Computed values

According to r2SCAN+rVV10, the (100) face of bismuthinite (Bi2S3) (Pnma, orthorhombic) has an ionization potential of 5.79 eV. According to r2SCAN+rVV10, the (11-20) face of AlSiNTe2 (P3m1, trigonal) has an ionization potential of 5.51 eV. At the r²SCAN level, the (001) surface of Co4Sc3Cr2V3O16 (P2) shows an ionization potential of 3.96 eV. At the r²SCAN level, the (0001) face of RbKSn2O3 (rubidium potassium tin oxide) (R-3m, rhombohedral) shows an ionization potential of 2.76 eV. According to r²SCAN, the (100) face of KInO2 (potassium indium oxide) (Pna2_1, orthorhombic) has an ionization potential of 4.49 eV. According to r²SCAN, the (101) face of BeZn5P4 (beryllium zinc phosphide) (Pmmn, orthorhombic) has an ionization potential of 4.65 eV. According to r2SCAN+rVV10, the (101) surface of α-SnS (Pnma) has an ionization potential of 4.62 eV. Measurements on SnS (Pnma) find an ionisation energy of 4.71 eV (single crystal, 300 K, XPS). According to r2SCAN+rVV10, the (011) surface of Sc5Se6S2 (Immm) has an ionization potential of 5.99 eV. At the r2SCAN+U+rVV10 level, the (100) surface of CuNiO2 (C2/m) shows an ionization potential of 5.36 eV. According to r²SCAN, the (101) surface of CuAl2PN4 (I-42m) has an ionization potential of 4.73 eV. At the r²SCAN level, the (1-10) surface of Bi6RuO12 (P-1) shows an ionization potential of 4.53 eV. At the r2SCAN+rVV10 level, the (0001) surface of HfGeSe3 (R-3) shows an ionization potential of 4.97 eV.